Computed values

Formula	Space group	System	Theory	Remark	Formation energy [eV]
Y$_{3}$Mg$_{2}$	P4/mmm	neutral point defect Y$_{Mg}$ (site 1 of 2), yttrium-rich, 40 atoms/cell	DFT-PBEsol	-	0.57
HgNaCsS$_{2}$	C2/m	neutral point defect Na$_{i}$, pure-element reservoirs, 30-atom supercell	SevenNet-l3i5+D3(BJ) (machine-learned potential)	-	-0.92
HfSc$_{2}$S$_{4}$	Cmmm	neutral point defect Vac$_{Sc}$, pure-element reservoirs, 28-atom supercell	DFT-PBEsol	-	2.69
PbLi$_{2}$GeS$_{3}$Se	Cm	neutral point defect Se$_{Pb}$, pure-element reservoirs, 32-atom supercell	DFT (r2SCAN)	-	2.54
ordered Sn$_{0.1875}$Ge$_{0.4375}$Si$_{0.375}$	Cm	neutral point defect Ge$_{Si}$ (site 6 of 6), pure-element reservoirs, 48-atom supercell	r²SCAN+SOC	doubtful: it includes the strain energy of another functional's geometry	-0.08
Ga$_{4}$Co$_{2}$Fe	I4/mmm	neutral point defect Co$_{Fe}$, pure-element reservoirs, 28-atom supercell	DFT-PBEsol	-	-0.17
AgCo$_{4}$Hf	F$\bar{4}$3m	neutral point defect N$_{i}$, pure-element reservoirs, 24-atom supercell	MACE-MPA-0 (machine-learned potential)	-	0.33
PtNi4	I4/m	neutral Ni vacancy, 30-atom cell, Ni-rich	DFT (r2SCAN)	-	1.32
ordered Hf$_{0.75}$Zr$_{0.25}$C	P4/mmm	neutral point defect H$_{i}$, pure-element reservoirs, 32-atom supercell	PET-MAD-S 1.6 (machine-learned potential)	-	0.66
Sc$_{2}$YLaO$_{6}$	Pmn2$_{1}$	neutral point defect Vac$_{La}$, pure-element reservoirs, 40-atom supercell	r²SCAN+D3(BJ)	-	13.61
AlInLa	Pnma	neutral point defect Vac$_{In}$, pure-element reservoirs, 24-atom supercell	PET-OMAD-S (machine-learned potential)	-	1.46
GaIn$_{2}$Sb$_{3}$	Cm	neutral point defect Vac$_{Ga}$, pure-element reservoirs, 30-atom supercell	DFT-PBEsol	doubtful	1.91
ordered HfSe$_{1.4}$Te$_{0.6}$	P3m1	neutral point defect Vac$_{Te}$ (site 3 of 3), pure-element reservoirs, 45-atom supercell	rev-vdW-DF2	doubtful: it includes the strain energy of another functional's geometry	2.98
Y$_{4}$SbBi$_{3}$	P2/c	neutral point defect Vac$_{Bi}$ (site 1 of 3), pure-element reservoirs, 32-atom supercell	DFT (LDA)	doubtful: it includes the strain energy of another functional's geometry	3.39
Zr$_{5}$Ge$_{3}$N	P6$_{3}$/mcm	neutral point defect Zr$_{Ge}$, pure-element reservoirs, 36-atom supercell	DFT (r2SCAN)	-	3.71
AgAl	P21/m	neutral Al-on-Ag antisite (site 1 of 2), 32-atom cell, Ag-rich	DFT (r2SCAN)	-	0.41
Mg2Sn3ZnO6	Pm	neutral Mg vacancy (site 1 of 2), 24-atom cell, from the pure elements	optPBE-vdW	doubtful	6.04
Pb$_{6}$S$_{2}$Se$_{3}$Te	P$\bar{1}$	neutral point defect Vac$_{Pb}$ (next to 2 S, 3 Se and 1 Te), pure-element reservoirs, 36-atom supercell	DFT (LDA)	doubtful: it includes the strain energy of another functional's geometry	2.37
ordered W$_{0.75}$Mo$_{0.25}$Ru$_{3}$	Pmm2	neutral point defect B$_{i}$, pure-element reservoirs, 32-atom supercell	rev-vdW-DF2	doubtful: it includes the strain energy of another functional's geometry	0.23
ordered AlP$_{0.875}$As$_{0.125}$	Amm2	neutral point defect Vac$_{Al}$ (site 5 of 6), pure-element reservoirs, 32-atom supercell	r²SCAN+D3(BJ)	doubtful: the cell, or its vacuum, may be too small for this result	4.81
Al$_{4}$Cu$_{2}$NiIr	Cmm2	neutral point defect Vac$_{Ni}$, pure-element reservoirs, 32-atom supercell	DFT-PBEsol	-	1.90
Y3PtAl3Ge2	P-62m	neutral Ge vacancy, 27-atom cell, from the pure elements	optB88-vdW	doubtful: it includes the strain energy of another functional's geometry	1.88
PdN2O6	-	neutral N vacancy in a sheet, 36-atom cell, from the pure elements	DFT-PBEsol	-	2.14
La$_{5}$Ca$_{3}$Se$_{8}$	R$\bar{3}$m	neutral point defect Ca$_{Se}$ (next to 3 Ca and 3 La), pure-element reservoirs, 32-atom supercell	DFT-PBEsol	-	6.52
Ga$_{8}$P$_{2}$As$_{3}$Sb$_{3}$	P3m1	neutral point defect Sb$_{As}$ (site 2 of 3), pure-element reservoirs, 48-atom supercell	DFT (LDA)	doubtful: it includes the strain energy of another functional's geometry	0.27
IrAgCu2Al4	P3m1	neutral Al-on-Ag antisite, 32-atom cell, from the pure elements	DFT (LDA)	doubtful: it includes the strain energy of another functional's geometry	0.10
Zr2O	P312	neutral O vacancy (site 3 of 5), 36-atom cell, Zr-rich	hybrid DFT (HSE06)	doubtful: it includes the strain energy of another functional's geometry	-0.72
BaCu	R-3m	neutral O interstitial, 28-atom cell, Ba-rich	DFT-PBEsol	-	-4.39
Ba2AuIn3Al4	P-4m2	neutral N interstitial, 30-atom cell, from the pure elements	r²SCAN+D4	-	-0.58
Si$_{8}$C$_{7}$Ge	F$\bar{4}$3m	neutral point defect C$_{Si}$ (4-fold site), pure-element reservoirs, 64-atom supercell	MACE-MPA-0 (machine-learned potential)	-	4.24
Rh$_{2}$MgSrGe$_{2}$	P4mm	neutral point defect Vac$_{Rh}$, pure-element reservoirs, 24-atom supercell	DFT (r2SCAN)	-	1.94
Pd2Sn4Sb	R-3m	neutral Sb-on-Pd antisite, 28-atom cell, from the pure elements	OFR2	doubtful: it includes the strain energy of another functional's geometry	1.69